- CaPb2Te3, slab model of the (010) surface, about 10 Å thick, with Ba for the outermost Ca: PBEsol mean distance to the nearest neighbour 3.146 Å, height between the outermost atoms 6.688 Å, distance from a replaced site to the nearest atom of the rest of the film 3.324 Å
- KTlCl4 in I41/a, (001)-oriented surface, 11.3 Å film: HSE06 mean distance to the nearest neighbour 2.571 Å, distance between the film's outermost nuclei 10.56 Å, shortest distance between two atoms 2.428 Å